Calculated properties

crystal & symmetry & theory & formation energy from the elements [eV atom⁻¹] & observed \\
\hline
Ca2MgIr3Si4 & P-4m2, no. 115 & r2SCAN & -0.75 & - \\
Na2UNp2Se6 & C2/m & r²SCAN+rVV10 & -1.66 & - \\
BaAl2O4 & P2_12_12_1, no. 19 & r2SCAN & -3.33 & BaAl2O4 (hexagonal, P63): formation enthalpy = -2324.2 kJ/mol (298 K) \\
Rb2TbErTe4 & P2/m, no. 10 & r²SCAN+rVV10 & -1.64 & - \\
Li2Sc2Au2InAl & P-4m2, no. 115 & r2SCAN & -0.70 & - \\
SrZrO3 & R-3c & r2SCAN & -3.58 & SrZrO3 (Pnma): formation enthalpy = -1767.3 kJ/mol, or -3.6634 eV/atom (298 K) \\
Nb6Al7 & R-3m, no. 166 & r2SCAN & -0.39 & - \\
Sc2Zr3Ni2 & C2/m, no. 12 & r2SCAN & -0.24 & - \\
Fe6CoRu & R-3m, no. 166 & r2SCAN & -0.03 & - \\
Ta3V3Sn2 & R32, no. 155 & r2SCAN & -0.09 & - \\
Ca8In2Sn & C2/m, no. 12 & r2SCAN & -0.46 & - \\
PrRuSi2 & P2_1/m, no. 11 & r2SCAN & -0.88 & - \\
NiRuS4 & P2_1/c, no. 14 & r2SCAN & -0.55 & - \\
MgHfCo4 & F-43m, no. 216 & r2SCAN & -0.16 & - \\
RbYHgTe3 & Cmcm, no. 63 & r²SCAN+rVV10 & -1.17 & - \\
CsRb2HgF5 & I4/mcm, no. 140 & r2SCAN & -2.44 & - \\
LaY3Ti4O12 & Pm, no. 6 & r²SCAN+U & -3.58 & - \\
Y5Ir2Ag2 & Cmce, no. 64 & r2SCAN & -0.58 & - \\
CaMgTi2O6 & C2/c & r2SCAN & -3.27 & - \\
Sc2Ru3In & Cmmm & r2SCAN & -0.41 & - \\
TiO2 & C2/m & r2SCAN & -3.28 & TiO2 (phase not stated): formation enthalpy = -218 kcal/mol (291 K, crystalline) \\
Cu2PtSe4 & Imma, no. 74 & r2SCAN & -0.26 & - \\
PtSe2 & Pnma, no. 62 & r2SCAN & -0.37 & - \\
Ti4InC2Te & P-6m2, no. 187 & r2SCAN & -0.78 & - \\
AcInSe3 & C2/m, no. 12 & r²SCAN+rVV10 & -1.49 & - \\
Ba3Au4Ga4 & Immm, no. 71 & r2SCAN & -0.66 & - \\
SrCaMg2F8 & I-4, no. 82 & r2SCAN & -3.97 & - \\
NaP5 & Pnma, no. 62 & r2SCAN & -0.25 & - \\
SbPCl4F6 & P4/n, no. 85 & r²SCAN+rVV10 & -1.89 & - \\
Mg8Pd2Au & Immm, no. 71 & r2SCAN & -0.42 & - \\
SrPdO3 & Cmcm & r2SCAN & -1.60 & - \\
C9H8Br2O3 & P2_1, no. 4 & r²SCAN+rVV10 & -0.18 & - \\